DFT results

* Mg substituting for one Si atom in the outermost atomic layer of Si-terminated IrSi(011), b < a < c setting: rev-vdW-DF2 height of Mg above the clean surface's top atoms 0.49 Å, displacement of Mg from the lattice site 0.51 Å, distance from Mg to the nearest Ir 2.66 Å, distance from Mg to the nearest Si 2.78 Å, Bader charge of Mg 1.40 e, largest displacement of a host atom 0.25 Å
* Mg in place of one Pd atom 2.3 Å below the Pd(111) surface: rev-vdW-DF2 height of Mg above the clean surface's top atoms -2.20 Å, displacement of Mg from the lattice site 0.07 Å, distance from Mg to the nearest Pd 2.72 Å, Bader charge of Mg 1.55 e, largest displacement of a host atom 0.02 Å
* Mg substituting for one Al atom at a depth of 2.1 Å in Al/Co-terminated CoAl(110): rev-vdW-DF2 height of Mg above the clean surface's top atoms -2.10 Å, displacement of Mg from the lattice site 0.02 Å, distance from Mg to the nearest Co 2.46 Å, distance from Mg to the nearest Al 2.83 Å, Bader charge of Mg 1.49 e, largest displacement of a host atom 0.10 Å
* substitutional Mg on one Al site 5.3 Å below the Al-terminated Al3Ta(110) surface: rev-vdW-DF2 height of Mg above the clean surface's top atoms -5.33 Å, displacement of Mg from the lattice site 0.01 Å, distance from Mg to the nearest Al 2.72 Å, distance from Mg to the nearest Ta 2.91 Å, Bader charge of Mg 1.45 e, largest displacement of a host atom 0.05 Å
* Mg in place of one Al atom 2.1 Å below the Al/Ni-terminated NiAl(110) surface: rev-vdW-DF2 height of Mg above the clean surface's top atoms -2.10 Å, displacement of Mg from the lattice site 0.02 Å, distance from Mg to the nearest Ni 2.49 Å, distance from Mg to the nearest Al 2.87 Å, Bader charge of Mg 1.50 e, largest displacement of a host atom 0.11 Å
* substitutional Mg on one Al site 4.0 Å below the Al-terminated Al3Ti(110) surface: rev-vdW-DF2 height of Mg above the clean surface's top atoms -3.94 Å, displacement of Mg from the lattice site 0.03 Å, distance from Mg to the nearest Ti 2.78 Å, distance from Mg to the nearest Al 2.86 Å, Bader charge of Mg 1.36 e, largest displacement of a host atom 0.14 Å
* Co/Si-terminated CoSi(100) with one Si atom 3.0 Å below the surface replaced by Mg: rev-vdW-DF2 height of Mg above the clean surface's top atoms -2.94 Å, displacement of Mg from the lattice site 0.05 Å, distance from Mg to the nearest Co 2.43 Å, distance from Mg to the nearest Si 2.68 Å, Bader charge of Mg 1.50 e, largest displacement of a host atom 0.20 Å
* single Mg-for-Mo substitution in the uppermost atomic plane of Mo(110): rev-vdW-DF2 height of Mg above the clean surface's top atoms 0.51 Å, displacement of Mg from the lattice site 0.51 Å, distance from Mg to the nearest Mo 2.90 Å, Bader charge of Mg 1.29 e, largest displacement of a host atom 0.13 Å
* Mg in place of one Si atom in the top plane of the Si-terminated MnP-type RhSi(011) surface, axes b < a < c: rev-vdW-DF2 height of Mg above the clean surface's top atoms 0.55 Å, displacement of Mg from the lattice site 0.56 Å, distance from Mg to the nearest Rh 2.65 Å, distance from Mg to the nearest Si 2.78 Å, Bader charge of Mg 1.33 e, largest displacement of a host atom 0.13 Å
* Mg in place of one Ir atom in the top plane of the Ir(111) surface: rev-vdW-DF2 height of Mg above the clean surface's top atoms 0.53 Å, displacement of Mg from the lattice site 0.53 Å, distance from Mg to the nearest Ir 2.82 Å, Bader charge of Mg 1.50 e, largest displacement of a host atom 0.04 Å
* single Mg-for-Ta substitution in the uppermost atomic plane of Ta(110): rev-vdW-DF2 height of Mg above the clean surface's top atoms 0.41 Å, displacement of Mg from the lattice site 0.41 Å, distance from Mg to the nearest Ta 3.01 Å, Bader charge of Mg 1.20 e, largest displacement of a host atom 0.13 Å
* Al/Sc-terminated Al3Sc(111) with one Sc atom 0.2 Å below the surface replaced by Mg: rev-vdW-DF2 height of Mg above the clean surface's top atoms 0.35 Å, displacement of Mg from the lattice site 0.59 Å, distance from Mg to the nearest Al 2.94 Å, Bader charge of Mg 1.32 e, largest displacement of a host atom 0.11 Å
* Mg in place of one Al atom 4.3 Å below the Al/Rh-terminated RhAl(110) surface: rev-vdW-DF2 height of Mg above the clean surface's top atoms -4.31 Å, displacement of Mg from the lattice site 0.00 Å, distance from Mg to the nearest Rh 2.60 Å, distance from Mg to the nearest Al 2.97 Å, Bader charge of Mg 1.52 e, largest displacement of a host atom 0.07 Å
* Mg substituting for one Al atom at a depth of 4.4 Å in Al/Ir-terminated IrAl(110): rev-vdW-DF2 height of Mg above the clean surface's top atoms -4.39 Å, displacement of Mg from the lattice site 0.00 Å, distance from Mg to the nearest Ir 2.61 Å, distance from Mg to the nearest Al 2.98 Å, Bader charge of Mg 1.54 e, largest displacement of a host atom 0.07 Å
* single Mg-for-Ru substitution in the uppermost atomic plane of Ru(0001): rev-vdW-DF2 height of Mg above the clean surface's top atoms 0.58 Å, displacement of Mg from the lattice site 0.58 Å, distance from Mg to the nearest Ru 2.83 Å, Bader charge of Mg 1.40 e, largest displacement of a host atom 0.06 Å
* Mg_Cu defect 3.7 Å below the Cu(110) surface: rev-vdW-DF2 height of Mg above the clean surface's top atoms -3.68 Å, displacement of Mg from the lattice site 0.06 Å, distance from Mg to the nearest Cu 2.58 Å, Bader charge of Mg 1.50 e, largest displacement of a host atom 0.12 Å
* single Mg-for-Ti substitution 4.2 Å under the Al-terminated (110) face of γ-phase TiAl, Miller indices in the 4-atom cell setting: rev-vdW-DF2 height of Mg above the clean surface's top atoms -4.12 Å, displacement of Mg from the lattice site 0.04 Å, distance from Mg to the nearest Ti 2.80 Å, distance from Mg to the nearest Al 2.87 Å, Bader charge of Mg 1.40 e, largest displacement of a host atom 0.07 Å
* Mg_Rh defect 4.3 Å below the Rh(111) surface: rev-vdW-DF2 height of Mg above the clean surface's top atoms -4.34 Å, displacement of Mg from the lattice site 0.00 Å, distance from Mg to the nearest Rh 2.70 Å, Bader charge of Mg 1.52 e, largest displacement of a host atom 0.05 Å
* Mg in place of one Si atom 4.9 Å below the Ni/Si-terminated NiSi(111) surface, axes b < a < c: rev-vdW-DF2 height of Mg above the clean surface's top atoms -4.79 Å, displacement of Mg from the lattice site 0.19 Å, distance from Mg to the nearest Ni 2.46 Å, distance from Mg to the nearest Si 2.73 Å, Bader charge of Mg 1.49 e, largest displacement of a host atom 0.31 Å
* Mg in place of one Si atom 1.9 Å below the Si-terminated NbSi2(10-12) surface: rev-vdW-DF2 height of Mg above the clean surface's top atoms -1.93 Å, displacement of Mg from the lattice site 0.05 Å, distance from Mg to the nearest Si 2.62 Å, distance from Mg to the nearest Nb 2.70 Å, Bader charge of Mg 1.44 e, largest displacement of a host atom 0.25 Å
* one Mg atom replacing one Al atom 2.3 Å under the Al-terminated (001) face of theta-phase CuAl2: rev-vdW-DF2 height of Mg above the clean surface's top atoms -2.30 Å, displacement of Mg from the lattice site 0.03 Å, distance from Mg to the nearest Cu 2.61 Å, distance from Mg to the nearest Al 2.78 Å, Bader charge of Mg 1.47 e, largest displacement of a host atom 0.12 Å
* substitutional Mg on the Si site 0.6 Å below the Ni-terminated δ-Ni2Si(100) surface, b < a < c setting: rev-vdW-DF2 height of Mg above the clean surface's top atoms -0.14 Å, displacement of Mg from the lattice site 0.54 Å, distance from Mg to the nearest Ni 2.48 Å, Bader charge of Mg 1.39 e, largest displacement of a host atom 0.34 Å